r²SCAN+U run on AuGe₇V₁₆O₄₈ in P1, No. 1 finished: net spin moment = 0.0 Bohr magnetons per atom
r²SCAN run on Sc₂Ta₂Ni₂Pt₃ in I4/mmm, No. 139 finished: net spin moment = 0.0 Bohr magnetons per atom
HSE06 run on Ca₂Gd₃Bi₃TeO₁₃ in C2/m, No. 12 (remark: the magnetic order is undecided) finished: net spin moment = 0.0 Bohr magnetons per atom
r²SCAN run on FeCo₂ in I4/mmm, No. 139 finished: net spin moment = 2.2 Bohr magnetons per atom